Calculated properties

With PBEsol ΔSCF on r2SCAN geometries, we obtain for the (Sr(Hf) + Al(Hf)) complex in monoclinic hafnium oxide (space group P2₁/c) (charge -3, atom: O with 1 Al at 1.80 Å, 1 Hf at 2.01 Å and 1 Sr at 2.37 Å, 1.8 Å from the defect) (remark: such values missed their lab check) an oxygen 1s core-electron binding energy minus its value at the same site in the defect-free lattice of -1.43 eV and an O 1s binding energy minus its site-averaged value in the defect-free lattice of -1.66 eV.

Calculations on one Br atom on free-standing graphene with a Stone-Wales defect (at the maximum of the minimum-energy path through the sheet) with r2SCAN+rVV10 (remark: bonds of the sheet break open; within the noise) yield a harmonic vib. freq. of the guest (3rd highest, fixed host) of 22 cm-1.

Calculations on the reaction O-H* + O-AlMeCl* → (O)2AlCl* + CH4 (later ligand exchange; following O-H* + AlMe2Cl → O-AlMeCl* + CH4; the grafted Al is bonded to one O and two OH of the surface) on amorphous Ta₂O₅ with 4.7 OH/nm² (cell cross-section 1.27 nm² parallel to the surface) with ωB97M-V//r2SCAN+rVV10 (remark: not checked against measurements; one patch of a glass that a learned potential made) yield an E_rxn to fully separated products of -0.18 eV, a reaction energy to infinitely separated products (best site among those sampled) of -0.46 eV, a surface reaction energy excluding product desorption of -0.39 eV and a desorption energy E_des (gaseous product) of 0.21 eV.

Calculations on W(CO)₆ adsorbed on a freestanding MoS₂ monolayer with one S vacancy per 16 top-layer S sites (non-dissociative adsorption, θ = 0.72 nm⁻²) with rev-vdW-DF2//r2SCAN+rVV10 (remark: not checked against measurements; at best metastable, as a reacted form is lower in r2SCAN+rVV10) yield an Ead (negative values indicate attraction to the surface) of -0.40 eV.

Calculations on cyclo[C(CH₃)CH₂CH₂CH₂CH₂]_ads → cyclo[C(CH₃)CH₂CH₂CH₂CH]_ads + H_ads at the Hf/N-terminated HfN(100) surface with rev-vdW-DF2 yield a d(C–H) at the transition state for the bond being cleaved of 1.83 Å, an abs(ν_imag) at the TS, rigid slab of 638 cm-1, a q_Bader(ads) at the TS of -0.71 e and a ZPE(TS) − ZPE(reactant state) of -0.14 eV.

With r²SCAN, we obtain for a Ga atom (bonded to 5 O; 3.53 Å from the defect) at an O vacancy with one H 2.9 Å away (charge -1; as H on metal; the missing O was bonded to 1 In and 2 Ga; the metals nearest to the vacant site are Ga at 1.4 Å, Ga at 1.6 Å, In at 2.2 Å, Ga at 2.8 Å and Ga at 3.5 Å) in amorphous In-Ga-Zn-O (In:Ga:Zn = 2:3:1) (remark: such values missed their lab check; a learned potential made the glass; metals trap two of the electrons, and in HSE06 such forms are almost never as stable as charge +1) a gallium-71 quadrupolar coupling C_Q of -26.8 MHz and a ηQ of 0.10.

Calculations on SiH₂I adsorbed on Ni/Si-terminated NiSi(111) precovered with 1.3 iPr-amd per nm² (1.54 nm² cell, iPr-amd: N,N'-diisopropylacetamidinate) with rev-vdW-DF2 (remark: this method missed its lab check on clean surfaces; the clean surface's cell may differ in width) yield an adsorption energy penalty vs. the clean surface (positive = weaker binding) of 0.21 eV.

Calculations on the reaction IrO(MeCp)* → IrO* + (MeCp)* on Ir(100) with optB88-vdW//rev-vdW-DF2 (remark: this method puts whole depositions too far uphill; an adsorbate's ring lies on the surface, and has nearly left its metal) yield a ΔrE for separately adsorbed species of -1.32 eV.

With LAK on r2SCAN geometries, we obtain for an O atom (bonded to 1 In and 2 Zn; 3.46 Å from the defect) at an O vacancy with one H 2.8 Å away (charge -1; as H on metal; the missing O was bonded to 3 In; the metals nearest to the vacant site are In at 1.4 Å, Zn at 2.0 Å, Zn at 2.4 Å, In at 2.5 Å and Zn at 3.2 Å) in a-InZnO (In:Zn = 2:1) (remark: such values missed their lab check; a learned potential made the glass; the structure isn't a minimum in HSE06; it may ionize in a larger cell; metals trap two of the electrons, and in HSE06 such forms are almost never as stable as charge +1) a C_Q(¹⁷O) of 4.50 MHz.

Calculations on the aqueous-phase water attack that cleaves the Si-C bond of a low-k carbon-doped oxide model (the Si(OH)₃-CH₃ cluster) (etchant at 1 mol/L, no additional explicit waters, direct adduct-free path) with DLPNO-CCSD(T)/CBS//B3LYP-D4 plus ωB97M-V/SMD solvation (remark: this method missed its lab check) yield a ΔG of the reactant complex vs. separated reactants (25 °C) of 9.7 kJ mol⁻¹, a free energy of the activated complex relative to the isolated reactants, Si-O bond forming as the Si-C bond breaks with H transfer, 25 °C of 219.8 kJ mol⁻¹ and a G(product complex) − G(separated reactants) at 25 °C of -77.3 kJ mol⁻¹.

With r²SCAN, we obtain for the (Sn(Zn) + Li(Zn)) complex in ZnO (zinc oxide) (global-minimum configuration found for each charge state) (remark: not checked against measurements) a lowest principal value of the defect elastic dipole, q = +1, Fermi energy at the valence-band maximum (expansion positive) of 2.5 eV, an intermediate principal value of the elastic dipole tensor (positive = expansive) for charge state +1, Fermi level at the VBM of 9.3 eV and a largest principal elastic dipole component, q = +1, Fermi level referenced to and set at the VBM (positive sign for lattice dilation) of 9.6 eV.

Calculations on monolayer GaSe-type AlSe on a polar monolayer of CuInP2Se6 (√3×√3 on 1×1 cells, rotated by 30°, the polar layer strained to fit, the polar layer's dipole away from GaSe-type AlSe, which lies on its side without the Cu) with rev-vdW-DF2 (remark: not checked against measurements) yield a VBM relative to the vacuum level above of -5.904 eV and an EC − E_vac,top of -5.029 eV.